Simulation summary

## K2CrF6 (potassium hexafluorochromate(IV)) (P-3m1, #164)
r2SCAN+rVV10 results
ΔE for F2 release: 4.48 eV per molecule
weight fraction released as F2 in the first step: 7.8 %